Simulation summary

Task: estimate the r2SCAN+rVV10 result for a sheet of 2H-MoTe2 (P63/mmc) (3 layers) (remark: doubtful).
Answer: directional harmonic mean hole mass ⟨1/mh*⟩⁻¹ 1.803 m₀

Task: estimate the DFT (LDA) result for a slab cut parallel to the (110) plane of nickel monoaluminide (ca. 12 Å thick, outermost aluminum exchanged for copper).
Answer: density of states within about 0.2 eV of the Fermi energy 0.516 states/eV per atom